Calculated properties

[HSE06+SOC] Ga₀.₅₆₂₅In₀.₄₃₇₅Sb–GaSb heterointerface on GaSb(001): conduction band offset Ec(GaSb) − Ec(In₀.₄₃₇₅Ga₀.₅₆₂₅Sb) = 0.124 eV, valence band offset Ev(In₀.₄₃₇₅Ga₀.₅₆₂₅Sb) − Ev(GaSb) = 0.139 eV, theoretical bandgap of Ga0.5625In0.4375Sb = 0.326 eV, theoretical bandgap of GaSb = 0.589 eV
[r2SCAN with HSE06 band edges] CoAl on AlGaN2(10-10) (remark: this method failed its lab check): electron barrier height = 1.28 eV, hole barrier height = 2.90 eV
[r2SCAN+rVV10] I-42d CuAlS2(101) on I-42d CuGaS2(101), fit 2: interfacial work of separation = 1.57 J/m2, shortest interfacial contact distance = 2.26 Å, interface dipole = 0.30 eV
[a dielectric-dependent hybrid+SOC] BaTiO₃–BiGaO₃ heterointerface on BiGaO₃(001): valence band offset Ev(BaTiO₃) − Ev(BiGaO₃) = -0.844 eV, theoretical bandgap of BaTiO₃ = 3.198 eV, theoretical bandgap of BiGaO₃ = 3.294 eV